First-principles data

Q: What does r²SCAN+rVV10 give for the reaction Mo(CO)6 → Mo(CO)5* + CO* at a full inhibitor layer of benzenethiol (bound by PhSH → C6H5S* + ½ H2; 2.8 per nm²), less one molecule per cell, on bare TiN(100) (1.78 nm² cell) (remark: the inhibitors move aside, over an unknown barrier)?
A: The reacting Mo···C separation at the transition state is 2.22 angstrom and the reacting C···Ti separation at the transition state is 2.65 angstrom.